## Sb2SeS2 (C2/m)
r2SCAN+rVV10 results
elastic stiffness constant C46: 8.8 GPa

## C4H7NO2S (P2_12_12_1)
r2SCAN+rVV10 results
elastic stiffness constant C11: 43.3 GPa
elastic stiffness constant C12: 13.5 GPa
elastic stiffness constant C13: 13.8 GPa
elastic stiffness constant C22: 23.7 GPa
elastic stiffness constant C23: 14.0 GPa
elastic stiffness constant C33: 33.6 GPa

## InBi2YO6 (P2_1/c)
r²SCAN results
elastic stiffness constant C44: 61.6 GPa
elastic stiffness constant C55: 71.9 GPa
elastic stiffness constant C66: 51.6 GPa
elastic stiffness constant C15: -2.1 GPa
elastic stiffness constant C25: -5.7 GPa
elastic stiffness constant C35: 8.3 GPa

## GaLaBa2S5 (Cmc2_1)
r2SCAN+rVV10 results
elastic stiffness constant C44: 18.4 GPa
elastic stiffness constant C55: 35.8 GPa
elastic stiffness constant C66: 26.7 GPa

## InMgHo (P-62m)
r²SCAN results
elastic stiffness constant C11: 109 GPa
elastic stiffness constant C12: 27.6 GPa
elastic stiffness constant C13: 38.5 GPa
elastic stiffness constant C33: 111 GPa
elastic stiffness constant C44: 58.0 GPa

## VCu3Te2S2 (Cmm2)
r²SCAN results
elastic stiffness constant C11: 98.5 GPa
elastic stiffness constant C12: 23.7 GPa
elastic stiffness constant C13: 23.7 GPa
elastic stiffness constant C22: 69.9 GPa
elastic stiffness constant C23: 19.7 GPa
elastic stiffness constant C33: 73.2 GPa

## Sc2MgF8 (C2/m)
r²SCAN results
elastic stiffness constant C44: 36.0 GPa
elastic stiffness constant C55: 79.4 GPa
elastic stiffness constant C66: 39.3 GPa
elastic stiffness constant C15: -54.8 GPa
elastic stiffness constant C25: 20.5 GPa
elastic stiffness constant C35: -3.4 GPa

## gittinsite (ZrCaSi2O7)
r²SCAN results
elastic stiffness constant C11: 273 GPa
elastic stiffness constant C12: 89.9 GPa
elastic stiffness constant C13: 108 GPa
elastic stiffness constant C22: 208 GPa
elastic stiffness constant C23: 125 GPa
elastic stiffness constant C33: 225 GPa

## MgFr2F4 (I4/mmm)
r²SCAN results
elastic stiffness constant C11: 66.1 GPa
elastic stiffness constant C12: 32.8 GPa
elastic stiffness constant C13: 18.8 GPa
elastic stiffness constant C33: 39.1 GPa
elastic stiffness constant C44: 12.8 GPa
elastic stiffness constant C66: 37.8 GPa

## Ag2SbF8 (C2/m)
r2SCAN+rVV10 results
elastic stiffness constant C46: 1.7 GPa

## K2Na2P4O12·2H2O (P-1)
r²SCAN results
elastic stiffness constant C24: 4.6 GPa
elastic stiffness constant C25: 1.1 GPa
elastic stiffness constant C26: -1.2 GPa
elastic stiffness constant C34: 1.1 GPa
elastic stiffness constant C35: 2.7 GPa
elastic stiffness constant C36: 0.0 GPa

## Ba3H2As4O14 (C2/c)
r²SCAN results
elastic stiffness constant C11: 91.2 GPa
elastic stiffness constant C12: 38.2 GPa
elastic stiffness constant C13: 29.4 GPa
elastic stiffness constant C22: 69.2 GPa
elastic stiffness constant C23: 20.6 GPa
elastic stiffness constant C33: 65.8 GPa

## NaTmS2O8 (P2_1/m)
r²SCAN results
elastic stiffness constant C46: 12.6 GPa

## Co5Ni (C2/m)
r²SCAN results
elastic stiffness constant C46: 3.8 GPa

## AuTa5 (Cmmm)
r²SCAN results
elastic stiffness constant C11: 277 GPa
elastic stiffness constant C12: 135 GPa
elastic stiffness constant C13: 185 GPa
elastic stiffness constant C22: 328 GPa
elastic stiffness constant C23: 177 GPa
elastic stiffness constant C33: 272 GPa

## Cd(SO2)2(AsF6)2 (Fdd2)
r²SCAN results
elastic stiffness constant C44: 8.1 GPa
elastic stiffness constant C55: 9.3 GPa
elastic stiffness constant C66: 16.4 GPa